* beta-Si$_{3}$N$_{4}$ in P6$_{3}$/m, Re dopant on a Si site, charge +2, spin 1/2, about Cs symmetry, nucleus: Si with 4 N at 1.71 to 1.77 Å, 3.05 Å from the atom with the most spin: DD-PBE0 on HSE06 geometries atomic spin population (Voronoi partitioning) 0.012 electrons
* S-for-anion substituted P42/nmc HfO$_{2}$, 3.12% of the anion sites, stress-free, Hf32O62S2 cell: GGA-PBEsol (remark: not checked against measurements; the tetragonal cell is distorted, and is tetragonal only on average) min(a$_{pc}$, b$_{pc}$, c$_{pc}$) 5.104 Å, b$_{pc}$ (a$_{pc}$ ≤ b$_{pc}$ ≤ c$_{pc}$) 5.112 Å, long-axis lattice parameter of the pseudocubic cell 5.195 Å
* reaction in which aqueous acid, as H$_{3}$O⁺, hydrolyzes the Ge–N bond of a GeF$_{3}$-NHGe(OH)$_{3}$ cluster mimicking an oxidized germanium nitride surface, 3 further explicit waters, etchant at 1 mol/L, associative path: r²SCAN-D4/SMD//B3LYP-D4 (remark: this method missed its lab check; in ωB97M-V/SMD it lies below a neighboring minimum, so is no barrier from that side; probably too high, as the hydronium must stay beside the bond) Gibbs energy of activation Δ‡G for TS1 measured from the isolated reactants (formation of the Ge-O bond, 25 °C) 27.4 kJ/mol, G(TS3, H transfer) − G(isolated reactants) at 25 °C -16.6 kJ/mol
* a free-standing (001) film of 10 cation layers cut from rutile (P42/mnm) TiO2, 2×2 cell, with 2 × (3 O replaced by 2 N) on each face per 84 Å² cell: r²SCAN+rVV10 (remark: not checked against measurements) mean Bader charge of the cations in cation layer 1 from the higher-vacuum-level face 2.08 e, mean Bader charge of the cations in cation layer 2 from the higher-vacuum-level face 2.21 e, mean Bader charge of the cations in cation layer 3 from the higher-vacuum-level face 2.36 e, mean Bader charge of the cations in cation layer 4 from the higher-vacuum-level face 2.35 e, mean Bader charge of the cations in cation layer 5 from the higher-vacuum-level face 2.37 e, mean Bader charge of the cations in cation layer 6 from the higher-vacuum-level face 2.36 e
* MgZnO$_{2}$ (space group 26, Pmc2₁) with an H concentration of 6.6×10²⁰ cm⁻³ on O sites (1.56% of them), ordered alloy, periodic array of neutral dopants, site beside 2 Mg and 2 Zn, at the undoped r2SCAN lattice, site symmetry m, no spin-orbit coupling: TASK on r²SCAN geometries (remark: the same calculation in HSE06 missed its lab check; another form is close in energy, and other methods may prefer it) conductivity effective mass along a for the undoped host with rigid bands filled to the same electron concentration 0.446 mₑ, m$_{opt}$,b of the pristine host under rigid-band electron doping to the same carrier concentration 0.473 mₑ, optical effective mass along the c axis (undoped host, rigid bands, same electron concentration) 0.458 mₑ
* a-In-Ga-O (cation ratio In:Ga = 1:2), In atom (bonded to 6 O; to 5 O without the defect; 3.68 Å from the defect) at an O vacancy (charge 0; the missing O was bonded to 1 In and 2 Ga; nearest metals Ga at 1.5 Å, In at 1.9 Å, Ga at 2.4 Å, In at 3.2 Å and Ga at 3.6 Å): LAK on r²SCAN geometries (remark: such values missed their lab check, which had only other elements; a learned potential made the glass) ¹¹⁵In quadrupolar coupling constant C_Q 258 MHz
* a shorted capacitor of polar (Pca21) Hf0.5Zr0.5O2 (001) between W(110) electrodes, 8 cation planes thick, ordered alloy, bcc W strained to fit the film, abrupt single-domain model, polarization counted from cubic fluorite, with 1/2 H added for each outermost cation at its top interface, polarized toward the top interface: TASK on r²SCAN+rVV10 geometries (remark: not checked against measurements) change in electron barrier height at the top interface relative to the stoichiometric interface -0.18 eV
* gaseous YCp, name: (cyclopentadienyl)yttrium: binary-encounter-Bethe (BEB) theory on G0W0 levels//ωB97X-D3(BJ) (remark: not checked against measurements; a ground state's spin is unsure) total electron ionization cross section at 8 eV 2.47 Å², total electron ionization cross section at 10 eV 4.20 Å², total electron ionization cross section at 12 eV 5.92 Å², total electron ionization cross section at 15 eV 8.18 Å², total electron ionization cross section at 20 eV 11.6 Å², total electron ionization cross section at 30 eV 15.8 Å²